First-principles data

According to GGA-PBEsol, Ti2InS [#160] has a DOS near E_F (about ±0.2 eV) of 0.778 states/eV per atom, an average v_F of 2.611 10⁵ m/s, an isotropic shear modulus μ (Hill approximation) of 63.82 GPa, a polycrystalline Young's modulus (Hill) of 160.6 GPa, a C11 of 182.4 GPa and a C12 of 61.72 GPa.
At the GGA-PBEsol level, Sn3Ge3SiC [#6] (remark: doubtful: this method may have relaxed the cell to another structure than the given one) shows a V/N of 23.4 Å³ per atom.
According to HSE06 hybrid DFT, BaLa2Cd [#99] has a K_0 of 20 GPa.
According to HSE06 hybrid DFT, Li2ScTlS2Se2 [#1] (-0.75% uniaxial strain along [010]) has a V/N of 25.0 Å³ per atom.
According to r2SCAN meta-GGA, RhCu8 [#139] has a calculated band gap of 0.00 eV.
According to GGA-PBEsol, ScTa2Ru3 [#123] (remark: without LO-TO splitting) has an ω_max(Γ) of 272 cm^-1.
According to r2SCAN meta-GGA, KCdSbCl6 [#149] (-2% biaxial strain in the (0001) plane) has a strain perpendicular to the (0001) plane of 3.401 %.
According to GGA-PBEsol, chalcopyrite ZnGeP2 (remark: doubtful) has an orientationally averaged electronic relative permittivity ε_r,∞ of 12.24 and a static refractive index n(0) averaged over directions of 3.498. Experiment gives it an electronic permittivity of 10.07 (chalcopyrite) and a refractive index of 3.09 (chalcopyrite).
According to GGA-PBEsol, B2AsN [#115] has a V/N of 9.4 Å³ per atom.
At the MS2 level, Cu7Ge [#225] shows a ΔH_f of -0.03 eV per atom.
At the HSE06 hybrid DFT level, Pb3CdS4 [#166] shows a calculated band gap of 1.15 eV.
According to r2SCAN meta-GGA, MgGa2 [#189] has a ΔH_f of 0.01 eV per atom. Experiment gives MgGa2 (phase not stated) a formation enthalpy of -27.72 kJ/mol (derived from measured fusion and liquid mixing enthalpies, fusion and mixing calorimetry).
At the GGA-PBEsol level, BaAuIn3 [#107] (-2% biaxial strain in the (110) plane) shows a min. optical phonon freq. at Γ (imag. as negative) of 43.41 cm^-1.
According to PBEsol+D3(BJ), MgZn5S4Se2 [#156] has a hole conductivity effective mass (directional harmonic mean) of 0.434 mₑ.
At the HSE12s level, Sr3CaCl8 [I4/mmm] (remark: without LO-TO splitting) shows an ω_max(Γ) of 215 cm^-1.
According to r2SCAN meta-GGA, SrMgHfPt2 [#119] has a density ρ of 10.06 g cm⁻³, an average nearest-neighbour interatomic distance of 2.828 Å, a cell length a of 4.375 Å, a unit-cell parameter c of 11.74 Å and an average distance from the Hf site to its 4 nearest neighbors of 2.688 Å.